First-principles data

- BaPd2PtAs2 in I4/mmm: DFT-r2SCAN small-sphere absorption in water over the 400–700 nm range 19 μm²/μm³, small-sphere absorption in water over the 700–1350 nm range 12 μm²/μm³